DFT results

rhombohedral Re2PtC (R-3m); r2SCAN; volume 12.5 Å³/atom
NaLa10Ni2Ru8Si8O (Amm2); r2SCAN; volume 22.1 Å³/atom
Be2SbI (I-42d); r2SCAN; volume 24.2 Å³/atom
tetragonal VWSn (P4/nmm); r2SCAN; volume 18.8 Å³/atom